At the PET-OMAD-S (machine-learned potential) level, ordered Zn0.25Cd0.75Se (P-43m) shows a frequency of the highest optical mode at Γ in the computed cell of 194.6 1/cm and an energy of mixing ΔE_mix (reference states: CdSe and ZnSe, both in space group F-43m) of 7.345 meV atom⁻¹.